HSE06 on r2SCAN geometries run on non-crystalline InGaZnO₄, In atom (neighbours O at 2.11, 2.14, 2.15, 2.15, 2.18 and 2.34 Å; nearest metal Ga at 3.07 Å; 4.5 Å from the defect) at interstitial H (charge 0; as H on metal; nearest metals Zn at 1.7 Å, In at 2.1 Å, In at 2.7 Å, In at 3.1 Å and Ga at 3.3 Å) (remark: a learned potential made the glass; the structure isn't a minimum in HSE06; this form is never the stable one in HSE06) finished: net s spin on the atom (in its PAW sphere) = -0.002 electrons, net p spin on the atom (in its PAW sphere) = 0.002 electrons, net d spin on the atom (in its PAW sphere) = 0.004 electrons
HSE06 run on α-quartz silicon(IV) oxide, O-site Br, ground-state configuration in each charge state (remark: not checked against measurements) finished: change in formation energy at a hydrostatic volume change of -1.5% (charge +1, Fermi level at the valence band top) = 69 meV, change in formation energy at a hydrostatic volume change of +1.5% (charge +1, Fermi level at the valence band top) = -61 meV, change in formation energy at -2% biaxial strain in the (001) plane (charge +1, Fermi level at the valence band top) = 168 meV, change in formation energy at +2% biaxial strain in the (001) plane (charge +1, Fermi level at the valence band top) = -130 meV, change in formation energy at -1% strain under uniaxial stress along [100] in the most favourable orientation (charge +1, Fermi level at the valence band top) = 22 meV, change in formation energy at +1% strain under uniaxial stress along [100] in the most favourable orientation (charge +1, Fermi level at the valence band top) = -54 meV